Calculated properties

crystal	space group	case	functional	remark	result
β-Si₃N₄	-	vacancy-germanium pair (V_N–Ge_Si), charge +1, on the N site with 3 Si at 1.73 to 1.74 Å, atom: Si with 3 N at 1.72 to 1.75 Å, 1.7 Å from the defect	r²SCAN ΔSCF	such values missed their lab check; the frozen core may make Si's shifts 10 to 20% too large	EB(Si 2p) − EB(Si 2p, perfect crystal) 0.21 eV; Si 2p BE shift due to initial-state effects, relative to the perfect lattice 0.78 eV; final-state relaxation contribution to the Si 2p BE shift from the perfect-lattice value -0.57 eV
bare W(110) surface	-	reaction nPrCOOH → C4H7O* + O* + H* (in which further bonds part too; nPrCOOH = butanoic acid), 1.13 nm² cell, gas at 10 Pa	transition-state theory on r²SCAN+rVV10	this method missed its lab check on sticking probabilities; other bonds change too; the adsorbed molecule has a nearly broken bond; with estimated vibrations	log10 of the net rate per site in s⁻¹ at 150 °C, for this reaction in the absence of competing ones 4.4; log10 of the net rate per site in s⁻¹ at 250 °C, for this reaction in the absence of competing ones 4.4; log10 of the net rate per site in s⁻¹ at 350 °C, for this reaction in the absence of competing ones 4.4; log10 of the net rate per site in s⁻¹ at 450 °C, for this reaction in the absence of competing ones 4.3
carbon–rhenium neutral-atom pair in isolation	-	lowest electronic state found, head-on collision, by centre-of-mass energy	scalar-relativistic PBE0	not checked against measurements; lacks spin-orbit coupling, which matters here	turning-point distance for a collision energy of 1 eV 1.305 Å; turning-point distance for a collision energy of 3 eV 1.269 Å; turning-point distance for a collision energy of 10 eV 1.179 Å; turning-point distance for a collision energy of 30 eV 1.038 Å; turning-point distance for a collision energy of 100 eV 0.838 Å
CaZrO₃ with the perovskite structure	-	(001) film at 0% biaxial strain, space group Pnma, pseudocubic axes a ≤ b	r²SCAN+rVV10	not checked against measurements	lattice constant a 3.999 Å; cell parameter along the b axis 3.999 Å; c-axis lattice constant 4.003 Å; V_cell/Z 63.99 Å^3; average M–X–M angle between connected octahedra 144.9 deg; largest deviation of α, β or γ from 90° 2.0 deg
CuAu-I Ga₀.₅Al₀.₅As	-	cadmium atom occupying an aluminum lattice site (Cd_Al), an ordered alloy, in the growth that favours it most, with chemical potentials relative to the elements of -0.23 eV for Cd and -1.15 eV for Al	r²SCAN with HSE06 band edges	not checked against measurements	charge-state 0 formation energy (EF at the VB maximum) 1.11 eV; charge-state -1 formation energy (EF at the VB maximum) 1.22 eV; formation energy with the Fermi level at midgap 0.30 eV
4H-SiC	-	carbon self-interstitial (Cᵢ), 4H polytype, charge 0, spin 1, about Cs symmetry, nucleus: C with 4 Si at 1.85 to 1.91 Å, 3.75 Å from the atom with the most spin, mean of 4 alike	HSE	-	principal ¹³C hyperfine coupling constant of smallest magnitude 15.7 MHz; ¹³C hyperfine tensor eigenvalue with the second-largest absolute value 15.7 MHz; ¹³C hyperfine principal value Azz (largest in magnitude) 20.4 MHz; core-polarization correction to the ¹³C Fermi-contact hyperfine coupling -0.92 MHz
surface reaction Pt(CH₂)(CH₃)(a) → Pt(CH₃)(a) + CH₂(a) over Si-terminated PtSi(011) (axes b < a < c)	-	-	RPBE//rev-vdW-DF2	this method puts whole depositions too far uphill	reaction energy E_rxn, non-interacting separate adsorbates -0.03 eV
bare Co(0001) surface	-	reaction Ru(tmm)(CO)3 → C7H5O3Ru* + H* (by C-H scission; Ru(tmm)(CO)3 = tricarbonyl(trimethylenemethane)ruthenium) at a full inhibitor layer of acetic acid (bound by AcOH → C2H3O2* + ½ H2; 6.8 per nm²), 1.47 nm² cell	optB88-vdW//r²SCAN+rVV10	not checked against measurements; the inhibitors move aside, over an unknown barrier	reaction energy from the separated reactants to the adsorbed products 2.23 eV
amorphous mixed oxide of indium, gallium and zinc in the atomic proportions 5:1:6	-	Ga atom (bonded to 4 O at 1.79 to 1.90 Å), defect-free, quenched sample 2	LAK on r²SCAN geometries	such values missed their lab check; a learned potential made the glass	⁷¹Ga quadrupolar coupling constant C_Q 19.2 MHz
gas-phase reaction LaCl2(OSiMe3) → LaCl2 + OSiMe3	-	-	a collision-limit estimate on CCSD(T)//PBE0-D3(BJ)	not checked against measurements	log₁₀ of the upper-bound high-pressure-limit rate coefficient in s⁻¹ at 200 °C -43.4; log₁₀ of the upper-bound high-pressure-limit rate coefficient in s⁻¹ at 300 °C -32.5; log₁₀ of the upper-bound high-pressure-limit rate coefficient in s⁻¹ at 400 °C -24.8
monoclinic InGaZnO₄	#10	missing gallium atom (V_Ga), Ga and Zn ordered in rows, charge 0, spin 1/2, about C1 symmetry, nucleus: Zn with 5 O at 1.95 to 2.24 Å, 2.94 Å from the atom with the most spin	PBEsol on HSE06 geometries	the state is in doubt; the isotropic part lacks core polarization	isotropic hyperfine coupling constant of ⁶⁷Zn -6.91 MHz; axial component (A∥ − A_iso)/2 of the ⁶⁷Zn hyperfine tensor -0.75 MHz
an isolated pair of neutral Be and Zn atoms	-	lowest electronic state found, spin-unrestricted	scalar-relativistic r²SCAN	-	⟨S**2⟩ at r = 0.35 Å 2.01; ⟨S**2⟩ at r = 0.4 Å 2.01; ⟨S**2⟩ at r = 0.45 Å 2.01; ⟨S**2⟩ at r = 0.5 Å 2.01; ⟨S**2⟩ at r = 0.6 Å 2.02; ⟨S**2⟩ at r = 0.7 Å 2.02
H₂SO₄-promoted aqueous-phase hydrolysis of the Si-O linkage in the Si(OSiH₃)F₂-OSiH₃ cluster representing SiO₂	-	3 further explicit waters, etchant at 1 mol/L, its parts already together, associative path	ωB97M-V/SMD//B3LYP-D4	this method missed its lab check	Eel(reactant complex) − Eel(separated reactants) -33.2 kJ/mol; electronic energy of the Si–O bond-forming first transition state with respect to the separated reactants -11.1 kJ/mol; electronic energy of intermediate 1 (adduct) referenced to the infinitely separated reactants -27.6 kJ/mol; ΔE(TS2, 2 H transfers) relative to separated reactants 0.9 kJ/mol; electronic energy of the adduct intermediate IM2 with respect to the separated reactants -19.0 kJ/mol; electronic energy of TS3 (Si-O bond cleavage) relative to the separated reactants -12.6 kJ/mol
SiH₃CH₃ adsorbed on Si-terminated t-WSi₂(112)	-	-	optB88-vdW//rev-vdW-DF2	the same calculation in rev-vdW-DF2 missed its lab check	surface binding energy of the adsorbate, Eb (negative if bound) -0.38 eV; E_f [CH₄(g)/SiH₄(g)/H₂(g) reference] -0.13 eV
the reaction CH2C(N)CHO* → CH2C(N)CO* + H* on Cu(111)	-	-	r²SCAN+rVV10//rev-vdW-DF2	not checked against measurements	reaction energy E_rxn, non-interacting separate adsorbates 0.87 eV
(2×1)-reconstructed Si(100) carrying one H on every dimer atom	-	etch step (*O)2(*SiH)SiH + HCl(g) → (*O)2SiHCl + *SiH2 (HCl breaking the Si-Si dimer bond; O inserted in two of its back bonds), 1.18 nm² cell	r²SCAN+rVV10	not checked against measurements	adsorption energy E_ads prior to reaction, with negative values for exothermic adsorption -0.12 eV; energy of the product relative to the separated reactants -1.51 eV
clean TiN(100) surface	-	reaction Mo(C6H6)2 → C12H11Mo* + H* (by C-H scission, on the surface's metal atoms) at a full inhibitor layer of aniline (bound by aniline → C6H6N* + ½ H2; 4.5 per nm²), less one molecule per cell,, 1.78 nm² cell	r²SCAN+rVV10	other bonds change too	reacting C-H distance at the transition state 1.51 Å; reacting H-Ti distance at the transition state 2.58 Å; reacting C-Ti distance at the transition state 2.36 Å
gas-phase reaction AlH3(NH2Me) → AlH3 + MeNH2	-	-	a collision-limit estimate on CCSD(T)//PBE0-D3(BJ)	not checked against measurements	log₁₀ of the upper-bound high-pressure-limit rate coefficient in s⁻¹ at 200 °C 3.1; log₁₀ of the upper-bound high-pressure-limit rate coefficient in s⁻¹ at 300 °C 5.5; log₁₀ of the upper-bound high-pressure-limit rate coefficient in s⁻¹ at 400 °C 7.2
lone cesium atom on a free-standing one-layer 1T-PtS₂ membrane with one missing S atom in the top face	-	-	RPBE on r²SCAN+rVV10 geometries	the same calculation in r2SCAN+rVV10 missed its lab check	depth of the deepest binding site below the free-atom energy (positive if bound) 2.55 eV; saddle-point energy for passing through, measured from the free-atom limit 3.55 eV
TiN(001)/a-SiO₂/TiN(001) stack with 1.7 additional O atoms per nm²	-	interface 2	r²SCAN	one small model of the interface; the same calculation in HSE06 failed its lab check on electron barriers	barrier for holes between the metal Fermi level and the oxide valence band edge 3.78 eV
AlN	-	carbon interstitial (Cᵢ), charge +2, no free-carrier scattering, 1e20 defects/cm³, averaged over directions	HSE06 (partly with r²SCAN force constants) + T-matrix and Boltzmann transport	the same calculation in r2SCAN missed its lab check on dopants that give free carriers; the defect's scattering is probably a little low; from a small supercell, whose images affect the defect strongly; rough, as a distortion around the defect is nearly unstable	phonon heat conductivity at a temperature of 200 K 132 W/(m·K); phonon heat conductivity at a temperature of 400 K 84.3 W/(m·K); phonon heat conductivity at a temperature of 600 K 63.9 W/(m·K)
single Ag adatom on freestanding graphene with one C vacancy, lattice expanded 2% in both in-plane directions	-	-	HSE06+rVV10 on r²SCAN+rVV10 geometries	not checked against measurements	energy barrier for passing through the monolayer from the landing site 2.39 eV
pristine Ru(0001)	-	surface Ru atom (bonded to 9 Ru, and to S of the adsorbate; 0.2 Å above the adsorbate-free surface's top heavy atom) beside reacted SF6 (split into F3S (on Ru) and 3 × F (on Ru)), coverage 0.99 per nm²	r²SCAN on r²SCAN+rVV10 geometries	other products may be lower	ground-state Bader charge of Ru -0.01 e; Q_Bader of Ru (final state, incl. core-hole charge) -0.32 e
bare amorphous HfO2	-	ligand transfer O* + NbF5 → O-NbF4* + F*, which hands F to a top Hf atom (originally bonded to 5 O), 1.19 nm² cell	r²SCAN+rVV10	one patch of a glass that a learned potential made	ZPE correction to the transition-state energy (vs. separated reactants) 0.04 eV; ZPE correction to the reaction energy (separated reactants → product) 0.04 eV